PrNi2Ge2 [I4/mmm]
functional: PBE
bulk modulus: 111 GPa

nickel chromium oxide NiCrO<sub>2</sub> [R-3m]
functional: r2SCAN+U
bulk modulus: 176 GPa

EuMgPd2 [Fm-3m]
functional: PBE
bulk modulus: 69 GPa

rhenium cobalt boride Re<sub>2</sub>CoB<sub>2</sub> [Immm]
functional: r2SCAN
bulk modulus: 379 GPa